Formula; Case; Method; Remark; Result
polar orthorhombic (Pca21) HfO2 with Al on 6.25% of the cation sites and compensating vacancies on 1.56% of the O sites; (111) film at -2% biaxial strain, one quasi-random Hf30Al2O63 cell, single domain, axis 1 the long one and 3 along the polarization as counted from fluorite; r²SCAN+rVV10; "not checked against measurements; the polar phase is strongly distorted"; "piezoelectric coefficient e33 -1.18 C/m²; piezoelectric coefficient e31 -0.57 C/m²; piezoelectric coefficient e32 -1.48 C/m²; piezoelectric coefficient e15 -0.06 C/m²; piezoelectric coefficient e24 1.78 C/m²"
wurtzite GaN with Sc on 25% of the cation sites; (0001) film at -3% biaxial strain, one quasi-random Ga36Sc12N48 cell, single domain; DFT (LDA); not checked against measurements; "piezoelectric coefficient e33 0.75 C/m²; piezoelectric coefficient e31 -0.69 C/m²; piezoelectric coefficient e15 -0.48 C/m²; thin-film piezoelectric stress constant e31,f (clamped) -0.99 C/m²"
polar orthorhombic (Pca21) ZrO₂ with Yb on 6.25% of the cation sites and compensating vacancies on 1.56% of the O sites; cell and ions relaxed to zero stress, single Zr₃₀Yb₂O₆₃ SQS cell, single-domain state, 1 along the long axis, 3 along P measured from the fluorite phase; r²SCAN+rVV10; not checked against measurements; "piezoelectric coefficient e33 -1.45 C/m²; piezoelectric coefficient e31 -1.23 C/m²; piezoelectric coefficient e32 -1.75 C/m²; piezoelectric coefficient e15 -0.17 C/m²; piezoelectric coefficient e24 0.71 C/m²"
polar orthorhombic (Pca21) HfO₂ with Pr on 6.25% of the cation sites and compensating vacancies on 1.56% of the O sites; cell and ions relaxed to zero stress, single Hf₃₀Pr₂O₆₃ SQS cell, single-domain state, 1 along the long axis, 3 along P measured from the fluorite phase; DFT-r2SCAN; not checked against measurements; "piezoelectric coefficient e33 -1.38 C/m²; piezoelectric coefficient e31 -1.85 C/m²; piezoelectric coefficient e32 -1.54 C/m²; piezoelectric coefficient e15 -0.35 C/m²; piezoelectric coefficient e24 0.57 C/m²"
polar orthorhombic (Pca21) Hf0.5Zr0.5O2 with S on 3.12% of the anion sites; cell and ions relaxed to zero stress, single Hf₁₆Zr₁₆O₆₂S₂ SQS cell, single-domain state, 1 along the long axis, 3 along P measured from the fluorite phase; DFT-HSE06; not checked against measurements; "piezoelectric coefficient e33 -1.42 C/m²; piezoelectric coefficient e31 -1.73 C/m²; piezoelectric coefficient e32 -1.64 C/m²; piezoelectric coefficient e15 -0.28 C/m²; piezoelectric coefficient e24 0.62 C/m²"
B4 Zn₀.₆₇Mg₀.₃₃O with 6.25 uncompensated O vacancies per 100 O sites; single-domain, fully relaxed Zn₃₂Mg₁₆O₄₅ supercell, one special quasi-random structure; DFT (LDA); not checked against measurements; "piezoelectric coefficient e33 1.40 C/m²; piezoelectric coefficient e31 -0.57 C/m²; piezoelectric coefficient e15 -0.40 C/m²; thin-film piezoelectric stress constant e31,f (clamped) -1.33 C/m²"
polar orthorhombic (Pca21) ZrO₂ with Ba on 3.12% of the cation sites and compensating vacancies on 1.56% of the O sites; single-domain (001) epitaxial film at -1% in-plane biaxial strain, single Zr₃₁BaO₆₃ SQS, 1 ∥ long axis, 3 ∥ polarization defined relative to the fluorite phase; DFT-r2SCAN; not checked against measurements; "piezoelectric coefficient e33 -1.11 C/m²; piezoelectric coefficient e31 -1.38 C/m²; piezoelectric coefficient e32 -1.99 C/m²; piezoelectric coefficient e15 -0.20 C/m²; piezoelectric coefficient e24 0.70 C/m²"
Ca and Si co-doped wurtzite Al₀.₇₅Sc₀.₂₅N (4.17% and 4.17% of cation sites, respectively); single-domain, fully relaxed Al₃₂Sc₁₂Si₂Ca₂N₄₈ supercell, one special quasi-random structure; DFT-r2SCAN; not checked against measurements; "piezoelectric coefficient e33 2.11 C/m²; piezoelectric coefficient e31 -0.66 C/m²; piezoelectric coefficient e15 -0.30 C/m²; thin-film piezoelectric stress constant e31,f (clamped) -1.72 C/m²"
polar orthorhombic (Pca21) HfO₂ with La on 6.25% of the cation sites and compensating vacancies on 1.56% of the O sites; single-domain (111) epitaxial film at +1% in-plane biaxial strain, single Hf₃₀La₂O₆₃ SQS, 1 ∥ long axis, 3 ∥ polarization defined relative to the fluorite phase; DFT-r2SCAN; not checked against measurements; "piezoelectric coefficient e33 -1.37 C/m²; piezoelectric coefficient e31 -2.51 C/m²; piezoelectric coefficient e32 -1.71 C/m²; piezoelectric coefficient e15 -0.49 C/m²; piezoelectric coefficient e24 0.53 C/m²"
w-Al₀.₈₃Sc₀.₁₇N:Y with Y at 2.08% of cation sites; single-domain, fully relaxed Al₃₉Sc₈YN₄₈ supercell, one special quasi-random structure; DFT-PBEsol; not checked against measurements; "piezoelectric coefficient e33 2.04 C/m²; piezoelectric coefficient e31 -0.70 C/m²; piezoelectric coefficient e15 -0.33 C/m²; thin-film piezoelectric stress constant e31,f (clamped) -1.70 C/m²"
wurtzite Ga0.75Sc0.25N with Gd on 2.08% of the cation sites; stress-free, one quasi-random Ga35Sc12GdN48 cell, single domain; DFT-PBEsol; not checked against measurements; "piezoelectric coefficient e33 1.55 C/m²; piezoelectric coefficient e31 -0.51 C/m²; piezoelectric coefficient e15 -0.28 C/m²; thin-film piezoelectric stress constant e31,f (clamped) -1.24 C/m²"
polar Pca2₁ phase of Hf₀.₅Zr₀.₅O₂ doped with N on 3.12% of anion sites and compensated by vacancies on 1.56% of O sites; cell and ions relaxed to zero stress, single Hf₁₆Zr₁₆O₆₁N₂ SQS cell, single-domain state, 1 along the long axis, 3 along P measured from the fluorite phase; DFT-PBEsol; not checked against measurements; "piezoelectric coefficient e33 -1.10 C/m²; piezoelectric coefficient e31 -1.26 C/m²; piezoelectric coefficient e32 -1.38 C/m²; piezoelectric coefficient e15 -0.18 C/m²; piezoelectric coefficient e24 0.70 C/m²"
polar orthorhombic (Pca21) ZrO2 with Al on 6.25% of the cation sites and compensating vacancies on 1.56% of the O sites; (001) film at -1% biaxial strain, one quasi-random Zr30Al2O63 cell, single domain, axis 1 the long one and 3 along the polarization as counted from fluorite; r²SCAN+rVV10; not checked against measurements; "piezoelectric coefficient e33 -1.48 C/m²; piezoelectric coefficient e31 -1.50 C/m²; piezoelectric coefficient e32 -2.22 C/m²; piezoelectric coefficient e15 -0.27 C/m²; piezoelectric coefficient e24 1.03 C/m²"
w-Ga₀.₇₅Sc₀.₂₅N:Al with Al at 16.7% of cation sites; single-domain, fully relaxed Ga₂₈Sc₁₂Al₈N₄₈ supercell, one special quasi-random structure; DFT-r2SCAN; not checked against measurements; "piezoelectric coefficient e33 1.59 C/m²; piezoelectric coefficient e31 -0.53 C/m²; piezoelectric coefficient e15 -0.25 C/m²; thin-film piezoelectric stress constant e31,f (clamped) -1.23 C/m²"
wurtzite ZnO with Na on 8.33% of the cation sites and Y on 8.33% of the cation sites; stress-free, one quasi-random Zn40Na4Y4O48 cell, single domain; r²SCAN+rVV10; not checked against measurements; "piezoelectric coefficient e33 1.60 C/m²; piezoelectric coefficient e31 -0.75 C/m²; piezoelectric coefficient e15 -0.56 C/m²; thin-film piezoelectric stress constant e31,f (clamped) -1.79 C/m²"
cation-deficient wurtzite Al₀.₇₅Sc₀.₂₅N with 2.08% of cation sites vacant to compensate Hf on 6.25% of cation sites; single-domain, fully relaxed Al₃₂Sc₁₂Hf₃N₄₈ supercell, one special quasi-random structure; DFT-PBEsol; not checked against measurements; "piezoelectric coefficient e33 2.93 C/m²; piezoelectric coefficient e31 -0.71 C/m²; piezoelectric coefficient e15 -0.22 C/m²; thin-film piezoelectric stress constant e31,f (clamped) -2.64 C/m²"